When triclinic NaCuHgGeSSe3 [P1] (at the lattice parameters of NaCuHgSnSSe3) is calculated with PBEsol, the calculated band gap is 0.0 eV.

Experimentally, unstrained SiC (cubic, F-43m) has a smallest direct gap of 6.0 eV (300 K). We ran HSE06 on 8H-SiC [P63mc] (-0.5% biaxial strain in the (0001) plane) and found that its calculated Eg (direct) is 3.878 eV.